DFT results

r2SCAN gives GaSe in Pnnm (remark: without LO-TO splitting) a top zone-centre optical mode of 297 1/cm. As measured, GaSe (ε, P-6m2) has a highest zone-centre phonon of 308 cm⁻¹ (298 K, A1' mode, Raman).
LDA predicts that Ru₃Co₃Ta₂ in Fmmm, orthorhombic has a mean atomic volume of 12.8 Å^3/atom.
PBEsol predicts that SrThCl6 in R-3 has a mean atomic volume of 32.1 Å^3/atom.
PBEsol+DMFT predicts that Ta2PdSi2 in Immm has a largest screened d-shell local moment in the paramagnetic phase of 0.000 μB, a largest instantaneous d-shell moment m_inst of 0.785 μB and a ratio of the quasiparticle effective mass to the band mass of 1.003.
PET-MAD-S 1.6 (machine-learned potential) predicts that Al₂InScN₄ in P4̄m2, tetragonal has a formation energy from the elements of -1.24 eV/atom.
HSE06 predicts that cubic diamond (C) (under uniaxial strain of -2.4% in the [111] direction) has a theoretical band gap Eg of 5.37 eV. Measurements on unstrained C (diamond, Fd-3m) find a band gap of 5.33 eV (298 K).
MS-PBEl predicts that TiNbB2 in Pm has a mean atomic volume of 11.0 Å^3/atom.
HSE06 gives MoRu7 in Cmm2 a theoretical band gap Eg of 0.00 eV.